Simulation summary

gaseous TiBr4, 10 Pa diluted in 100 Pa N2 / unimolecular rate theory on CCSD(T)//PBE0-D3(BJ) (remark: the same calculation in ωB97M-V missed its lab check on main-group rates) / log10 of the upper limit to the total single-step unimolecular decomposition rate in s⁻¹ at 100 °C -27.1 / log10 of the upper limit to the total single-step unimolecular decomposition rate in s⁻¹ at 200 °C -18.2 / log10 of the upper limit to the total single-step unimolecular decomposition rate in s⁻¹ at 300 °C -12.6 / log10 of the upper limit to the total single-step unimolecular decomposition rate in s⁻¹ at 400 °C -8.8 / temperature for an upper-limit total one-step unimolecular decomposition rate of 0.01 s⁻¹ 730 °C
gaseous WO2, 10 Pa in 100 Pa of N2 / unimolecular rate theory on PBE0-D3(BJ) (remark: the same calculation in ωB97M-V missed its lab check on main-group rates; spin-orbit coupling is treated only roughly; a ground state's spin is unsure) / log10 of the upper limit to the total single-step unimolecular decomposition rate in s⁻¹ at 100 °C -80.7 / log10 of the upper limit to the total single-step unimolecular decomposition rate in s⁻¹ at 200 °C -61.6 / log10 of the upper limit to the total single-step unimolecular decomposition rate in s⁻¹ at 300 °C -49.2 / log10 of the upper limit to the total single-step unimolecular decomposition rate in s⁻¹ at 400 °C -40.5
gaseous RuOF2, 10 Pa in 100 Pa of N2 / unimolecular rate theory on PBE0-D3(BJ) (remark: the same calculation in ωB97M-V missed its lab check on main-group rates; the fastest channel needs a change of spin, so may be far slower; a ground state's spin is unsure; spin-orbit coupling is treated only roughly) / log10 of the upper limit to the total single-step unimolecular decomposition rate in s⁻¹ at 100 °C -40.2 / log10 of the upper limit to the total single-step unimolecular decomposition rate in s⁻¹ at 200 °C -29.1 / log10 of the upper limit to the total single-step unimolecular decomposition rate in s⁻¹ at 300 °C -21.9 / log10 of the upper limit to the total single-step unimolecular decomposition rate in s⁻¹ at 400 °C -16.9
gaseous WOCl3, 10 Pa diluted in 100 Pa N2 / unimolecular rate theory on PBE0-D3(BJ) (remark: the same calculation in ωB97M-V missed its lab check on main-group rates; a ground state's spin is unsure) / log10 of the upper limit to the total single-step unimolecular decomposition rate in s⁻¹ at 100 °C -34.3 / log10 of the upper limit to the total single-step unimolecular decomposition rate in s⁻¹ at 200 °C -23.7 / log10 of the upper limit to the total single-step unimolecular decomposition rate in s⁻¹ at 300 °C -17.0 / log10 of the upper limit to the total single-step unimolecular decomposition rate in s⁻¹ at 400 °C -12.4
gaseous CH3C(CH3)O, 10 Pa diluted in 100 Pa N2 / unimolecular rate theory on ωB97M(2)//PBE0-D3(BJ) (remark: the same calculation in ωB97M-V missed its lab check on main-group rates; faster routes may be missing) / log10 of the upper limit to the total single-step unimolecular decomposition rate in s⁻¹ at 100 °C -30.9 / log10 of the upper limit to the total single-step unimolecular decomposition rate in s⁻¹ at 200 °C -20.3 / log10 of the upper limit to the total single-step unimolecular decomposition rate in s⁻¹ at 300 °C -13.5 / log10 of the upper limit to the total single-step unimolecular decomposition rate in s⁻¹ at 400 °C -8.8 / temperature for an upper-limit total one-step unimolecular decomposition rate of 0.01 s⁻¹ 645 °C
gaseous RuO2, 10 Pa diluted in 100 Pa N2 / unimolecular rate theory on ωB97M(2)//PBE0-D3(BJ) (remark: the same calculation in ωB97M-V missed its lab check on main-group rates; the fastest channel needs a change of spin, so may be far slower; far from the other functionals; spin-orbit coupling is treated only roughly) / log10 of the upper limit to the total single-step unimolecular decomposition rate in s⁻¹ at 100 °C -69.2 / log10 of the upper limit to the total single-step unimolecular decomposition rate in s⁻¹ at 200 °C -52.5 / log10 of the upper limit to the total single-step unimolecular decomposition rate in s⁻¹ at 300 °C -41.7 / log10 of the upper limit to the total single-step unimolecular decomposition rate in s⁻¹ at 400 °C -34.1
gaseous WOI3, 10 Pa diluted in 100 Pa N2 / unimolecular rate theory on CCSD(T)//PBE0-D3(BJ) (remark: the same calculation in ωB97M-V missed its lab check on main-group rates) / log10 of the upper limit to the total single-step unimolecular decomposition rate in s⁻¹ at 100 °C -17.7 / log10 of the upper limit to the total single-step unimolecular decomposition rate in s⁻¹ at 200 °C -11.0 / log10 of the upper limit to the total single-step unimolecular decomposition rate in s⁻¹ at 300 °C -6.9 / log10 of the upper limit to the total single-step unimolecular decomposition rate in s⁻¹ at 400 °C -4.0 / temperature for an upper-limit total one-step unimolecular decomposition rate of 0.01 s⁻¹ 500 °C
gaseous SiBr3N(CH3)2, 10 Pa diluted in 100 Pa N2 / unimolecular rate theory on ωB97M-V//PBE0-D3(BJ) (remark: this method missed its lab check on main-group rates) / log10 of the upper limit to the total single-step unimolecular decomposition rate in s⁻¹ at 100 °C -30.5 / log10 of the upper limit to the total single-step unimolecular decomposition rate in s⁻¹ at 200 °C -20.4 / log10 of the upper limit to the total single-step unimolecular decomposition rate in s⁻¹ at 300 °C -13.5 / log10 of the upper limit to the total single-step unimolecular decomposition rate in s⁻¹ at 400 °C -8.6 / temperature for an upper-limit total one-step unimolecular decomposition rate of 0.01 s⁻¹ 605 °C
gaseous CH2CCCCH2, 10 Pa diluted in 100 Pa N2 / unimolecular rate theory on PBE0-D3(BJ) (remark: the same calculation in ωB97M-V missed its lab check on main-group rates; faster routes may be missing) / log10 of the upper limit to the total single-step unimolecular decomposition rate in s⁻¹ at 100 °C -29.7 / log10 of the upper limit to the total single-step unimolecular decomposition rate in s⁻¹ at 200 °C -19.8 / log10 of the upper limit to the total single-step unimolecular decomposition rate in s⁻¹ at 300 °C -13.3 / log10 of the upper limit to the total single-step unimolecular decomposition rate in s⁻¹ at 400 °C -8.7 / temperature for an upper-limit total one-step unimolecular decomposition rate of 0.01 s⁻¹ 640 °C
gaseous HfCl4, 10 Pa in 100 Pa of N2 / unimolecular rate theory on r²SCAN-D4//PBE0-D3(BJ) (remark: the same calculation in ωB97M-V missed its lab check on main-group rates) / log10 of the upper limit to the total single-step unimolecular decomposition rate in s⁻¹ at 100 °C -53.3 / log10 of the upper limit to the total single-step unimolecular decomposition rate in s⁻¹ at 200 °C -38.5 / log10 of the upper limit to the total single-step unimolecular decomposition rate in s⁻¹ at 300 °C -28.9 / log10 of the upper limit to the total single-step unimolecular decomposition rate in s⁻¹ at 400 °C -22.3
gaseous WF4, 10 Pa diluted in 100 Pa N2 / unimolecular rate theory on PBE0-D3(BJ) (remark: the same calculation in ωB97M-V missed its lab check on main-group rates; the fastest channel needs a change of spin, so may be far slower) / log10 of the upper limit to the total single-step unimolecular decomposition rate in s⁻¹ at 100 °C -51.3 / log10 of the upper limit to the total single-step unimolecular decomposition rate in s⁻¹ at 200 °C -37.0 / log10 of the upper limit to the total single-step unimolecular decomposition rate in s⁻¹ at 300 °C -27.9 / log10 of the upper limit to the total single-step unimolecular decomposition rate in s⁻¹ at 400 °C -21.6
gaseous TaBr4, 10 Pa diluted in 100 Pa N2 / unimolecular rate theory on ωB97M(2)//PBE0-D3(BJ) (remark: the same calculation in ωB97M-V missed its lab check on main-group rates; a ground state's spin is unsure) / log10 of the upper limit to the total single-step unimolecular decomposition rate in s⁻¹ at 100 °C -34.7 / log10 of the upper limit to the total single-step unimolecular decomposition rate in s⁻¹ at 200 °C -23.9 / log10 of the upper limit to the total single-step unimolecular decomposition rate in s⁻¹ at 300 °C -17.2 / log10 of the upper limit to the total single-step unimolecular decomposition rate in s⁻¹ at 400 °C -12.6